DFT results

monoclinic SnSi₃O₈ (C2, #5); HSE06@PBE; calculated energy band gap: 5.4 eV
hexagonal Ga₃B₃N₄Sb₂ (P-6m2, #187); DFT-HSE06; calculated energy band gap: 0.0 eV
rhombohedral InAlO₃ (R32, #155); HSEsol; calculated energy band gap: 3.9 eV
IrNi7Si8 (Cm), +3% biaxial strain in the (001) plane; SCAN; calculated energy band gap: 0.0 eV
rhombohedral MgZnSe₂ (R3m, #160); HSE06@PBE; calculated energy band gap: 2.6 eV
rhombohedral Ga₃Al₂Sb₅ (R3m, #160); HSEsol; calculated energy band gap: 1.0 eV; vs observed: Al0.4Ga0.6Sb (alloy, F-43m): band gap 1.16 eV (300 K, cast ingot, p-type 8.6e17 to 2.8e18 cm-3, optical)
rhombohedral Sc₃In₂N₅ (R-3m, #166), -1.2% uniaxial strain along [0001]; DFT-PBEsol; calculated energy band gap: 1.2 eV
rhombohedral strontium nitride chloride (Sr₂NCl) (R-3m, #166), -4.5% biaxial strain in the (0001) plane, other dimensions held; HSE06@PBE; calculated energy band gap: 3.0 eV
orthorhombic GeSiO₄ (Cmmm, #65); GW (G₀W₀@PBEsol); calculated energy band gap: 5.1 eV
tetragonal YPt₂Ga₂ (I4/mmm, #139), -3% biaxial strain in the (110) plane; RPBE; calculated energy band gap: 0.0 eV
monoclinic In₃PAsBi (Pm, #6), on the lattice of In3PAsSb; DFT-HSE06 (remark: doubtful: the step to a band edge, which was taken from another method's bands, may not hold here); calculated energy band gap: 0.0 eV
chalcopyrite silver aluminium selenide (I-42d, #122), +3% biaxial strain in the (110) plane; DFT-PBE; calculated energy band gap: 1.0 eV; vs observed: unstrained AgAlSe2 (chalcopyrite, I-42d): band gap 2.55 eV